Calculated properties

We ran r2SCAN on polar orthorhombic (Pca21) ZrO2 with Mg on 6.25% of the cation sites and Nb on 12.5% of the cation sites (stress-free, one quasi-random Zr26Nb4Mg2O64 cell, uniform polarization reversal with oxygen crossing the cation planes, through Pbcm) (remark: not checked against measurements) and found that its switching barrier is 140.8 meV per formula unit, its energy of the reversed state relative to the start, with the dopants left in place is 4.8 meV per formula unit and its spontaneous polarization (half the charge switched along c) is 71.3 μC/cm².
We ran r2SCAN+rVV10 on wurtzite AlN alloyed with Ca and Si at 16.7% and 16.7% of the cation sites, respectively ((0001) film, ε$_{xx}$ = ε$_{yy}$ = +2%, single SQS cell (Al$_{32}$Ca$_8$Si$_8$N$_{48}$), lowest unconstrained switching pathway found, 48 f.u. switched) (remark: not checked against measurements) and found that its switching barrier is 65.6 meV per formula unit.
When Sn-substituted Pca2₁ Hf$_{0.5}$Zr$_{0.5}$O$_2$, 6.25% of cation sites (biaxially strained (-2%) (001) film, single Hf$_{15}$Zr$_{15}$Sn$_2$O$_{64}$ SQS, coherent polarization reversal through the tetragonal structure) is calculated with LDA (remark: not checked against measurements), the switching barrier is 56.8 meV per formula unit, the energy of the reversed state relative to the start, with the dopants left in place is 1.0 meV per formula unit and the spontaneous polarization (half the charge switched along c) is 61.1 μC/cm².
We ran r2SCAN+rVV10 on ZrO$_2$:(Y,H) in the polar Pca2₁ phase, 6.25% cation-site Y and 3.12% anion-site H (zero external stress, single Zr$_{30}$Y$_2$O$_{62}$H$_2$ SQS cell, concerted ferroelectric switching via tetragonal geometry) (remark: not checked against measurements) and found that its switching barrier is 41.1 meV per formula unit, its energy of the reversed state relative to the start, with the dopants left in place is 17.5 meV per formula unit and its spontaneous polarization (half the charge switched along c) is 49.2 μC/cm².
When w-GaN:In with In at 8.33% of cation sites ((0001) film, ε$_{xx}$ = ε$_{yy}$ = +3%, single SQS cell (Ga$_{44}$In$_4$N$_{48}$), lowest unconstrained switching pathway found, 48 f.u. switched) is calculated with HSE06 on r2SCAN+rVV10 geometries (remark: not checked against measurements), the switching barrier is 97.1 meV per formula unit.
When Pca2₁ ZrO$_2$ with Zn on 3.12% and Mo on 3.12% of the cation sites (zero pressure, single Zr$_{30}$ZnMoO$_{64}$ SQS realization, lowest switching path found with all atoms free to move independently, 32 f.u.) is calculated with r2SCAN (remark: not checked against measurements), the switching barrier is 14.1 meV per formula unit.
When wurtzite AlN alloyed with Mg and Zr at 8.33% and 8.33% of the cation sites, respectively (film orientation (0001), biaxial strain -1%, one Al$_{40}$Mg$_4$Zr$_4$N$_{48}$ SQS, switching path: uniform, via layered hexagonal) is calculated with PBEsol (remark: not checked against measurements), the switching barrier is 359.0 meV per formula unit, the energy of the reversed state relative to the start, with the dopants left in place is 4.8 meV per formula unit and the spontaneous polarization (half the charge switched along c) is 128.2 μC/cm².
We ran PBEsol on wurtzite AlN with Fe on 8.33% of the cation sites (stress-free, one quasi-random Al44Fe4N48 cell, uniform polarization reversal through the layered hexagonal structure) (remark: not checked against measurements; an electronic state is unsure) and found that its switching barrier is 174.2 meV per formula unit, its energy of the reversed state relative to the start, with the dopants left in place is 0.0 meV per formula unit and its spontaneous polarization (half the charge switched along c) is 133.3 μC/cm².
When wurtzite Al$_{0.75}$Sc$_{0.25}$N alloyed with Mg and Si at 4.17% and 4.17% of the cation sites, respectively (zero pressure, single Al$_{32}$Sc$_{12}$Si$_2$Mg$_2$N$_{48}$ SQS realization, lowest switching path found with all atoms free to move independently, 48 f.u.) is calculated with PBEsol (remark: not checked against measurements), the switching barrier is 71.7 meV per formula unit.
When Pca2₁ ZrO$_2$ with Ge on 3.12% and Ti on 3.12% of the cation sites (zero pressure, single Zr$_{30}$GeTiO$_{64}$ SQS realization, lowest switching path found with all atoms free to move independently, 32 f.u.) is calculated with PBEsol (remark: not checked against measurements), the switching barrier is 15.2 meV per formula unit.
When ZrO$_2$:Nd (Pca2₁, 6.25% cation-site substitution, 1.56% of O sites vacant for charge balance) ((001) epitaxial film, biaxial strain of -2%, alloy modelled by one Zr$_{30}$Nd$_2$O$_{63}$ SQS, spatially uniform switching where the spacer layers turn polar and the polar layers turn into spacers) is calculated with r2SCAN+rVV10 (remark: not checked against measurements), the switching barrier is 40.2 meV per formula unit, the energy of the reversed state relative to the start, with the dopants left in place is 31.6 meV per formula unit and the spontaneous polarization (half the charge switched along c) is 52.4 μC/cm².
When polar orthorhombic (Pca21) HfO2 with Gd on 6.25% of the cation sites and compensating vacancies on 1.56% of the O sites ((111) film at +1% biaxial strain, one quasi-random Hf30Gd2O63 cell, lowest unconstrained path found for polarization reversal in 32 formula units) is calculated with r2SCAN+rVV10 (remark: not checked against measurements; the saddle is unconfirmed), the switching barrier is 40.0 meV per formula unit.
We ran LDA on polar orthorhombic (Pca21) HfO2 with Al on 12.5% of the cation sites and compensating vacancies on 3.12% of the O sites ((111) film at -2% biaxial strain, one quasi-random Hf28Al4O62 cell, uniform polarization reversal through the tetragonal structure) (remark: not checked against measurements; a more distorted form of the stress-free polar phase is lower; the tetragonal structure is distorted) and found that its switching barrier is 17.3 meV per formula unit, its energy of the reversed state relative to the start, with the dopants left in place is -2.5 meV per formula unit and its spontaneous polarization (half the charge switched along c) is 45.6 μC/cm².
When Hf$_{0.5}$Zr$_{0.5}$O$_2$ in space group Pca2₁ (No. 29) ((101) film, ε$_{xx}$ = ε$_{yy}$ = -2%, single SQS cell (Hf$_{16}$Zr$_{16}$O$_{64}$), lowest unconstrained switching pathway found, 32 f.u. switched) is calculated with LDA (remark: not checked against measurements), the switching barrier is 39.9 meV per formula unit.
We ran r2SCAN+rVV10 on Pca2₁ ZrO$_2$ with La on 6.25% and Ta on 6.25% of the cation sites (Zr$_{28}$La$_2$Ta$_2$O$_{64}$ SQS (one configuration), (001) film strained biaxially by 0%, collective polarization reversal, anions crossing the cation planes, Pbcm-mediated) (remark: not checked against measurements) and found that its switching barrier is 123.6 meV per formula unit, its energy of the reversed state relative to the start, with the dopants left in place is -0.4 meV per formula unit and its spontaneous polarization (half the charge switched along c) is 67.7 μC/cm².
We ran r2SCAN+rVV10 on polar orthorhombic (Pca21) ZrO2 with La on 3.12% of the cation sites and Cl on 1.56% of the anion sites (stress-free, one quasi-random Zr31LaO63Cl cell, uniform polarization reversal through the tetragonal structure) (remark: not checked against measurements) and found that its switching barrier is 55.9 meV per formula unit, its energy of the reversed state relative to the start, with the dopants left in place is 11.5 meV per formula unit and its spontaneous polarization (half the charge switched along c) is 51.9 μC/cm².
We ran PBEsol on HfO$_2$:In (Pca2₁, 6.25% cation-site substitution, 1.56% of O sites vacant for charge balance) (Hf$_{30}$In$_2$O$_{63}$ SQS (one configuration), (001) film strained biaxially by -2%, collective polarization reversal, anions crossing the cation planes, Pbcm-mediated) (remark: not checked against measurements) and found that its switching barrier is 158.0 meV per formula unit, its energy of the reversed state relative to the start, with the dopants left in place is 10.3 meV per formula unit and its spontaneous polarization (half the charge switched along c) is 67.4 μC/cm².
When polar orthorhombic (Pca21) ZrO2 with La on 3.12% of the cation sites and V on 3.12% of the cation sites (stress-free, one quasi-random Zr30LaVO64 cell, uniform polarization reversal through the tetragonal structure) is calculated with r2SCAN (remark: not checked against measurements), the switching barrier is 19.0 meV per formula unit, the energy of the reversed state relative to the start, with the dopants left in place is -9.1 meV per formula unit and the spontaneous polarization (half the charge switched along c) is 44.5 μC/cm².
When wurtzite AlN alloyed with Be and Zr at 12.5% and 12.5% of the cation sites, respectively (zero pressure, single Al$_{36}$Be$_6$Zr$_6$N$_{48}$ SQS realization, lowest switching path found with all atoms free to move independently, 48 f.u.) is calculated with r2SCAN (remark: not checked against measurements), the switching barrier is 52.5 meV per formula unit.
When w-GaN:Lu with Lu at 33.3% of cation sites ((0001) film, ε$_{xx}$ = ε$_{yy}$ = 0%, single SQS cell (Ga$_{32}$Lu$_{16}$N$_{48}$), lowest unconstrained switching pathway found, 48 f.u. switched) is calculated with PBEsol (remark: not checked against measurements), the switching barrier is 69.8 meV per formula unit.
When wurtzite Al0.75Sc0.25N with Zn on 4.17% of the cation sites and Hf on 4.17% of the cation sites (stress-free, one quasi-random Al32Sc12Hf2Zn2N48 cell, lowest unconstrained path found for polarization reversal in 48 formula units) is calculated with LDA (remark: not checked against measurements), the switching barrier is 66.4 meV per formula unit.
When ZrO$_2$:La (Pca2₁, 6.25% cation-site substitution, 1.56% of O sites vacant for charge balance) (Zr$_{30}$La$_2$O$_{63}$ SQS (one configuration), (001) film strained biaxially by +1%, collective polarization reversal, anions crossing the cation planes, Pbcm-mediated) is calculated with r2SCAN+rVV10 (remark: not checked against measurements), the switching barrier is 129.9 meV per formula unit, the energy of the reversed state relative to the start, with the dopants left in place is 5.6 meV per formula unit and the spontaneous polarization (half the charge switched along c) is 66.8 μC/cm².
We ran HSE06 on r2SCAN+rVV10 geometries on wurtzite ZnO with Be on 25% of the cation sites ((0001) film at -1% biaxial strain, one quasi-random Zn36Be12O48 cell, uniform polarization reversal through the layered hexagonal structure) (remark: not checked against measurements) and found that its switching barrier is 254.1 meV per formula unit.
We ran HSE06 on r2SCAN+rVV10 geometries on wurtzite AlN alloyed with Zn and Ti at 8.33% and 8.33% of the cation sites, respectively ((0001) film, ε$_{xx}$ = ε$_{yy}$ = +1%, single SQS cell (Al$_{40}$Zn$_4$Ti$_4$N$_{48}$), lowest unconstrained switching pathway found, 48 f.u. switched) (remark: not checked against measurements) and found that its switching barrier is 74.1 meV per formula unit.
We ran HSE06 on r2SCAN+rVV10 geometries on polar orthorhombic (Pca21) HfO2 with Y on 12.5% of the cation sites and compensating vacancies on 3.12% of the O sites ((111) film at +2% biaxial strain, one quasi-random Hf28Y4O62 cell, uniform polarization reversal with the polar and spacer layers swapping roles) (remark: not checked against measurements) and found that its switching barrier is 32.8 meV per formula unit.
When ZrO$_2$ in space group Pca2₁ (No. 29) ((011) film, +1% biaxial strain, homogeneous switching via Pbcm with O crossing the cation planes) is calculated with PBEsol (remark: not checked against measurements), the switching barrier is 137.2 meV per formula unit and the spontaneous polarization (half the charge switched along c) is 67.6 μC/cm².
We ran HSE06 on r2SCAN+rVV10 geometries on polar orthorhombic (Pca21) Hf0.5Zr0.5O2 with Mg on 6.25% of the cation sites and compensating vacancies on 3.12% of the O sites ((001) film at +2% biaxial strain, one quasi-random Hf15Zr15Mg2O62 cell, uniform polarization reversal with the polar and spacer layers swapping roles) (remark: not checked against measurements) and found that its switching barrier is 28.9 meV per formula unit.
We ran r2SCAN+rVV10 on polar orthorhombic (Pca21) ZrO$_2$ with N on 3.12% of the anion sites and Cl on 3.12% of the anion sites (unstressed, Zr$_{32}$O$_{60}$N$_2$Cl$_2$ simulation cell, uniform polarization switching through a tetragonal intermediate structure) (remark: not checked against measurements) and found that its switching barrier is 76.4 meV per formula unit, its energy of the reversed state relative to the start, with the dopants left in place is 8.1 meV per formula unit and its spontaneous polarization (half the charge switched along c) is 51.4 μC/cm².
We ran r2SCAN+rVV10 on Zr-substituted wurtzite ZnO (cation-site fraction 4.17%) with compensating cation vacancies (cation-site fraction 4.17%) (σ = 0, Zn$_{44}$Zr$_2$O$_{48}$ SQS (one configuration), homogeneous P reversal, wurtzite → h-BN-like → inverted wurtzite) (remark: not checked against measurements) and found that its switching barrier is 74.5 meV per formula unit, its energy of the reversed state relative to the start, with the dopants left in place is 17.1 meV per formula unit and its spontaneous polarization (half the charge switched along c) is 76.9 μC/cm².
When polar orthorhombic (Pca21) HfO2 with Y on 6.25% of the cation sites and compensating vacancies on 1.56% of the O sites ((001) film at 0% biaxial strain, one quasi-random Hf30Y2O63 cell, uniform polarization reversal through the tetragonal structure) is calculated with LDA (remark: not checked against measurements; the tetragonal structure is no minimum here, so the path may pass by others), the switching barrier is 63.1 meV per formula unit, the energy of the reversed state relative to the start, with the dopants left in place is 16.4 meV per formula unit and the spontaneous polarization (half the charge switched along c) is 51.7 μC/cm².
We ran LDA on wurtzite GaN alloyed with Ca and Hf at 16.7% and 16.7% of the cation sites, respectively ((0001) film, ε$_{xx}$ = ε$_{yy}$ = -2%, single SQS cell (Ga$_{32}$Ca$_8$Hf$_8$N$_{48}$), lowest unconstrained switching pathway found, 48 f.u. switched) (remark: not checked against measurements) and found that its switching barrier is 72.4 meV per formula unit.
When wurtzite AlN with 18.8% Mg on the cation sublattice compensated by V_N on 6.25% of N sites (σ = 0, Al$_{39}$Mg$_9$N$_{45}$ SQS (one configuration), homogeneous P reversal, wurtzite → h-BN-like → inverted wurtzite) is calculated with r2SCAN (remark: not checked against measurements), the switching barrier is 106.1 meV per formula unit and the energy of the reversed state relative to the start, with the dopants left in place is 10.1 meV per formula unit.